| Crystal | Symmetry | System | Functional | Median mean free path (MFP) of heat-conducting phonons [nm] | Thermal-conductivity-weighted median phonon group velocity [km/s] | Median lifetime of heat-carrying phonons [ps] |
|---|---|---|---|---|---|---|
| YCuF6 | R-3 | at 300 K | r2SCAN | 25 | 2.9 | 8.2 |
| M'-YTaO4 | P2/c | at 300 K | r2SCAN | 23 | 2.9 | 7.3 |